{"formula": "Cu6Hg3As4S12", "sg": "R3", "case": "+1.5% uniaxial strain along [0001]", "xc": "revPBE+D3(BJ)", "applied uniaxial stress (σ > 0 for tension) [GPa]": 1.020}
{"formula": "α-CsSnI3", "case": "+2.4% uniaxial strain along [111], other dimensions held", "xc": "GGA-PBEsol", "applied uniaxial stress (σ > 0 for tension) [GPa]": 0.535}
{"formula": "Cu2InAlO4", "sg": "R-3m", "case": "+3% uniaxial strain along [0001]", "xc": "GGA-PBEsol", "remark": "doubtful", "applied uniaxial stress (σ > 0 for tension) [GPa]": 10.93}
{"formula": "PdAuSn8", "sg": "C222", "case": "-0.8% uniaxial strain along [010]", "xc": "GGA-PBEsol", "applied uniaxial stress (σ > 0 for tension) [GPa]": -0.440}
{"formula": "Ba2SrTi3O9", "sg": "P4/mmm", "case": "-4.5% uniaxial strain along [100], other dimensions held", "xc": "r²SCAN", "applied uniaxial stress (σ > 0 for tension) [GPa]": -18.50}
{"formula": "hexagonal Ti3MoS8", "sg": "P-6m2", "case": "+2.4% uniaxial strain along [11-20]", "xc": "GFN1-xTB (tight binding)", "remark": "doubtful: this method may have relaxed the cell to another structure than the given one", "applied uniaxial stress (σ > 0 for tension) [GPa]": 2.422}
{"formula": "RbLiTa2O6", "sg": "Pmm2", "case": "+2% uniaxial strain along [100], other dimensions held", "xc": "GGA-PBEsol", "applied uniaxial stress (σ > 0 for tension) [GPa]": 7.264}
{"formula": "SnGeSi4N8", "sg": "Pm", "case": "+2.4% uniaxial strain along [100], other dimensions held", "xc": "GGA-PBE", "applied uniaxial stress (σ > 0 for tension) [GPa]": 6.298}